Computed values

r2SCAN+DMFT at 600 K with a fixed double counting, paramagnetic predicts that cubic Fe2MoAl (space group Fm-3m) (double counting: fixed, kelvin: 600) has a calculated paramagnetic-phase band gap from dynamical mean-field theory of 0.0 eV. r2SCAN+DMFT at 600 K, paramagnetic gives monoclinic VS3 (space group P2_1/m) (double counting: following, kelvin: 600) a calculated paramagnetic-phase band gap from dynamical mean-field theory of 0.0 eV, a largest dynamically screened local magnetic moment along a single axis in the paramagnetic phase (DMFT) of 0.96 μB and a largest DMFT instantaneous on-site magnetic moment (z component) of 1.86 μB. PBEsol+DMFT at 600 K, paramagnetic predicts that Sr2LuRuO6 (space group P21/c) (double counting: following, kelvin: 600) has a calculated paramagnetic-phase band gap from dynamical mean-field theory of 1.3 eV, a largest dynamically screened local magnetic moment along a single axis in the paramagnetic phase (DMFT) of 2.41 μB and a largest DMFT instantaneous on-site magnetic moment (z component) of 2.71 μB. r2SCAN+DMFT at 600 K, paramagnetic gives monoclinic Cu2NiSiO5 (space group C2/m) (double counting: following, kelvin: 600) a calculated paramagnetic-phase band gap from dynamical mean-field theory of 3.5 eV, a largest dynamically screened local magnetic moment along a single axis in the paramagnetic phase (DMFT) of 1.89 μB and a largest DMFT instantaneous on-site magnetic moment (z component) of 1.92 μB. PBEsol+DMFT at 600 K, paramagnetic gives trigonal MnNbCl6 (space group P-31c) (double counting: following, kelvin: 600) a calculated paramagnetic-phase band gap from dynamical mean-field theory of 0.0 eV, a largest dynamically screened local magnetic moment along a single axis in the paramagnetic phase (DMFT) of 4.85 μB and a largest DMFT instantaneous on-site magnetic moment (z component) of 4.86 μB. r2SCAN+DMFT at 600 K, paramagnetic predicts that monoclinic Ag2CuRuO4 (space group P2/m) (double counting: following, kelvin: 600) has a calculated paramagnetic-phase band gap from dynamical mean-field theory of 0.0 eV, a largest dynamically screened local magnetic moment along a single axis in the paramagnetic phase (DMFT) of 1.62 μB and a largest DMFT instantaneous on-site magnetic moment (z component) of 2.00 μB. PBEsol+DMFT at 600 K, paramagnetic predicts that monoclinic Ca2V3O8 (space group C2/m) (double counting: following, kelvin: 600) has a calculated paramagnetic-phase band gap from dynamical mean-field theory of 0.5 eV, a largest dynamically screened local magnetic moment along a single axis in the paramagnetic phase (DMFT) of 0.99 μB and a largest DMFT instantaneous on-site magnetic moment (z component) of 1.56 μB. r2SCAN+DMFT at 600 K, paramagnetic gives NiTaO4 (space group I41md) (double counting: following, kelvin: 600) a calculated paramagnetic-phase band gap from dynamical mean-field theory of 0.0 eV, a largest dynamically screened local magnetic moment along a single axis in the paramagnetic phase (DMFT) of 0.90 μB and a largest DMFT instantaneous on-site magnetic moment (z component) of 1.36 μB. r2SCAN+DMFT at 600 K, paramagnetic gives orthorhombic CaVO3 (space group Pnma) (double counting: following, kelvin: 600) a calculated paramagnetic-phase band gap from dynamical mean-field theory of 0.0 eV.